Calculated properties

solid C7H20BNOSi (SMILES [BH3-][N+]1([Si](C)(C)C)CCOCC1) (molecular crystal, SG P21/c, 4 f.u./primitive cell) was studied in r²SCAN-D4//rev-vdW-DF2 (remark: the same calculation in rev-vdW-DF2 missed its lab check on differences between like compounds; melting and decomposition are ignored), where its decadic logarithm of the saturation pressure p<sub>sat</sub> in Pa at 25 °C equals 0.0, its decadic logarithm of the saturation pressure p<sub>sat</sub> in Pa at 75 °C equals 2.3, its decadic logarithm of the saturation pressure p<sub>sat</sub> in Pa at 125 °C equals 4.0, its decadic logarithm of the saturation pressure p<sub>sat</sub> in Pa at 175 °C equals 5.3 and its equilibrium sublimation temperature at p = 1 Torr equals 344 K.